DFT results

With r2SCAN+U shifted to the HSE06 gap, we obtain for La₂MnVO₆ (space group P2₁/c, monoclinic) a refractive index in the long-wavelength limit of 2.40, an electronic part of the relative permittivity (εel) of 5.76, a RI at 589 nm of 3.02, a static electronic birefringence of 0.108, a Δn at 589 nm of 0.379 and a direct absorption onset at α = 1 μm⁻¹ of 1.77 eV.
With DFT (r2SCAN), we obtain for the 193Ir Mössbauer spectrum of Nb2Ru3Ir3 (space group Pmmm) a mean isomer shift δ with respect to metallic iridium of 1.08 mm/s.